tetragonal La$_{4}$Si$_{2}$Bi (#139) was studied in r2SCAN, where its net spin moment equals 0.13 μB/atom.
tetragonal TaRuPt (#107) was studied in r2SCAN, where its net spin moment equals 0.26 μB/atom.
monoclinic KLiFeS$_{2}$ (#8) was studied in r2SCAN, where its net spin moment equals 0.00 μB/atom.
In experiments on U3As4 (I-43d), the saturation moment per atom is 0.784 μB (Th3P4 type). Th3P4-type U$_{3}$As$_{4}$ (#220) was studied in r2SCAN, where its net spin moment equals 0.86 μB/atom.
Within r²SCAN+U, monoclinic lithium nickel phosphate (#7) is found to have a net spin moment of 0.00 μB/atom.
ThIrP (I41md) was studied in r2SCAN, where its net spin moment equals 0.00 μB/atom.
cubic CaZrF6 (Fm-3m) was studied in r²SCAN0, where its net spin moment equals 0.00 μB/atom.
Within r2SCAN, WTeO6 (R32) is found to have a net spin moment of 0.00 μB/atom.
orthorhombic lanthanum oxide (#62) was studied in PBEsol, where its net spin moment equals 0.00 μB/atom.
Within r²SCAN+rVV10, trigonal Sc$_{3}$C$_{2}$Cl (#164) is found to have a net spin moment of 0.00 μB/atom.
Within r²SCAN+U+rVV10, trigonal LiMnVI$_{6}$ (#149) (remark: the magnetic order is undecided) is found to have a net spin moment of 0.78 μB/atom.
orthorhombic ordered Fr$_{2}$PdBr$_{2.5}$Cl$_{1.5}$ (#25) was studied in r²SCAN+rVV10, where its net spin moment equals 0.00 μB/atom.